Computed values

Crystal, Symmetry, System, Method, Remark, Result
PbSn4Te5, "I4/mmm, no. 139", "(110) slab, 12.9 Å thick film", PET-MAD-S 1.6 (machine-learned potential), -, surface energy 0.16 J/m2
Pd3P2S8 (palladium thiophosphate), "P-3m1, no. 164", "two-dimensional structure, layer count 1", PBE+D3(BJ), -, mean distance to the nearest neighbour 2.117 Å; height between the outermost atoms 8.778 Å; lattice constant a 6.769 Å
GaAlNAs, "P3m1, no. 156", "(11-20) slab, 3.5 Å thick film", DFT-LDA, -, ionization energy 5.44 eV
Na3Li3Bi2, P-6m2, -, PBE+D3, doubtful: it includes the strain energy of another functional's geometry, formation energy -0.39 eV/atom